Computed values

crystal & symmetry & method & result \\
\hline
RuTeSe & P2$_{1}$3, No. 198 & r2SCAN+rVV10 & r2SCAN Boltzmann-transport lattice thermal conductivity κ$_{l}$ along the best-conducting direction at 300 K 16.89 W m⁻¹ K⁻¹ \\
ordered Hg$_{0.25}$Zn$_{0.75}$Te & I$\bar{4}$2m, No. 121 & hybrid DFT (HSE06) & calculated E$_{gap}$ 1.63 eV \\
Sr2VCl6 & P21/c & hybrid DFT (HSE06) & calculated E$_{gap}$ 4.41 eV \\
CsNaHfTe$_{3}$ & C2/c, No. 15 & a fit to the RPA's screening (on r2SCAN's bands) & screening wave vector 1.09 Å⁻¹ \\
Cu2MgSnS4 & I-42m & r2SCAN+rVV10 & average volume per atom 20.4 Å³ per atom \\
CaHf$_{3}$N$_{4}$ & P6$_{3}$/mmc, No. 194 & DFT (r2SCAN) & average volume per atom 12.2 Å³ per atom \\
Mg$_{5}$Zn$_{6}$ & Cmmm, No. 65 & DFT (r2SCAN) & density 4.45 g cm⁻³; ΔE vs. competing phases 39 meV/atom; cohesive energy E$_{c}$ 1.68 eV per atom; density of states at the Fermi energy 0.25 per eV per atom \\
Ba$_{3}$In$_{2}$P$_{4}$ (101) surface & C2/c, No. 15 & DFT (r2SCAN) & specific surface energy 0.44 J/m2 \\
Sc3AsTe2 & C2/m & r2SCAN+rVV10 & formation energy from the elements -1.46 eV per atom \\
ZrFeSi & Pnma, No. 62 & DFT (r2SCAN) & modulus of elasticity in shear 98 GPa; E-modulus 241 GPa \\
HfTiN2 & P4/mmm & r2SCAN+rVV10 & minimum ħω_p over polarizations 7.94 eV; intermediate principal plasma energy normalized to the largest 1; solar absorptance of a flat surface 20 %; visible light transmission (VLT) at 10 nm film thickness 70 %; −ε$_{1}$/ε$_{2}$ at 633 nm 4.11; 633 nm reflectivity 88 % \\
orthorhombic CaFeO$_{3}$ & - & DFT (r2SCAN) & bulk modulus 162 GPa \\
Mg$_{2}$V$_{3}$O$_{8}$ & P6$_{3}$mc, No. 186 & r2SCAN+U & calculated Kane energy parameter of the lowest vertical band-to-band transition 0.02 eV; calculated offset of the absorption edge above E$_{g}$ 0.02 eV; birefringence at a wavelength of 589 nm 0.109; refractive index at a wavelength of 589 nm 2.31 \\
Ho6ScSe8 & Fm-3m & DFT (r2SCAN) & electron-phonon resistivity at 300 K 35.7 μΩ·cm \\
HoRu2B2 & Fddd & r2SCAN, harmonic & frequency of the lowest-lying optic mode at the Brillouin-zone centre (r²SCAN, imaginary taken as negative) 20 cm^-1; highest zone-centre mode frequency from r²SCAN, neglecting LO–TO splitting 805 cm^-1; lowest wavenumber of the cell-doubling phonons calculated with r2SCAN (negative if imaginary) 48 cm^-1; phonon ω$_{min}$ (r2SCAN, negative if imaginary, else 0) 0 cm^-1; highest phonon frequency calculated with r2SCAN 805 cm^-1; average phonon frequency ⟨ω⟩ calculated with r2SCAN 310 cm^-1 \\
Sr$_{3}$GaGe$_{3}$ & Imm2, No. 44 & DFT (r2SCAN) & net magnetization 0.00 μB per atom \\